Q: What does OFR2 give for Ir₆VTa [P6̄m2]?
A: The near-Fermi-level density of states (DOS, window half-width ≈ 0.2 eV) is 0.370 states/eV per atom.